Simulation summary

## V_O near an interface of the Al-doped HfO₂/SiO₂/Si(001) stack, 0.5 Å into the amorphous SiO2 from interface 2, the first interface of SiO2 with HfO2
TASK results
remark: one site in one model; one charge is only metastable; includes a wider rearrangement of the stack; the same calculation in HSE06 missed its lab check
transition level above valence band of Si (+2/0): -0.74 eV
transition level above valence band of Si (+1/0): -2.15 eV